Computed values

DFT-PBEsol gives tetragonal PtMnSb (I-4m2) (remark: not the ground state) a density of 10.57 g/cm³, a mean distance to the nearest neighbour of 2.667 Å, a lattice constant a of 4.384 Å, a lattice constant c of 6.079 Å and a mean distance from the Pt site to its 8 nearest neighbours of 2.667 Å. When PtMnSb (C1b, F-43m) is measured, the density is 10.38 g/cm³ (slowly cooled from 850 C, ordered).